InGe (indium germanide) (I-4m2, no. 119); LDA; volume 21.6 Å³/atom
MgSnO<sub>3</sub> (magnesium tin oxide) (R32, no. 155), at 5 GPa; r²SCAN+D3(BJ)-ATM+SOC; volume 10.9 Å³/atom
CdZnS<sub>2</sub> (cadmium zinc sulfide) (P-6m2, no. 187); LDA; volume 20.9 Å³/atom
Ca1 I1 Sb1 (Fmmm, no. 69); LDA; volume 30.8 Å³/atom